Computed values

| crystal | symmetry | system | method | result |
|---|---|---|---|---|
| Ga2Se2Te | Immm, orthorhombic | at the lattice parameters of Sc2Se2Te | DFT-LDA | D(E) averaged from about 0.2 eV below to about 0.2 eV above EF 0.736 states/eV per atom |
| TiTaHfRu3 | P3m1, trigonal | at the lattice parameters of TiTaNbRu3 | HSE06 hybrid DFT | computed Eg 0.0 eV |
| CdHgSeTe | R3m | +2% biaxial strain in the (0001) plane | SevenNet-l3i5+D3(BJ) (machine-learned potential) | strain energy per atom 5.517 meV per atom; average in-plane normal stress (+ tensile, − compressive) 1.373 GPa |
| SrPd7 | Fm-3m, cubic | - | DFT (PBEsol) | ν_VRH 0.361; aggregate compressional wave velocity VP 4.397 km s⁻¹; polycrystalline shear wave velocity 2.050 km s⁻¹; θD from elastic constants 273.2 K |